First-principles data

The (1 1 0) surface of V3W [Fm-3m] (4.3 Å thick film) was studied in r2SCAN+SOC (remark: doubtful: it includes the strain energy of another functional's geometry), where its E_surf equals 2.93 J/m².
Within HSE, the (10-10) surface of Hf3Ti3Ge2Si [P-62m] (18.1 Å film) (remark: doubtful: it includes the strain energy of another functional's geometry) is found to have an E_surf of 2.42 J/m².